Calculated properties

Experimentally, ZnSe (F-43m) has a zone-centre TO phonon of 207 cm⁻¹ (zincblende, 298 K, Raman scattering). When zincblende zinc(II) selenide [F-43m, cubic] is calculated with PET-MAD, harmonic, on a structure that the potential relaxed and DFT didn't, the ν<sub>TO</sub>(Γ) is 208 cm^-1.

We ran optB86b-vdW on InTe [Fm-3m] and found that its ν<sub>TO</sub>(Γ) is 86.7 cm^-1.